Simulation summary

Formula	Symmetry	Case	Theory	Remark	³⁵Cl isotropic HFCC [MHz]	³⁵Cl dipolar hyperfine constant T (A∥ = a<sub>iso</sub> + 2T) [MHz]
monoclinic ZrO2	P21/c	Cl on O's site next to N on O's site, charge +3, spin 1/2, on the O site with 3 Zr at a mean 2.09 Å and the O site with 3 Zr at a mean 2.09 Å, about C1 symmetry, nucleus: Cl with 4 Zr at 2.45 to 2.97 Å and 3 O at 2.62 to 2.80 Å, part of the defect, 2.99 Å from the atom with the most spin	PBEsol on HSE06 geometries	the isotropic part lacks core polarization; in a test radical the isotropic part was over 25% off the all-electron value	4.37	1.50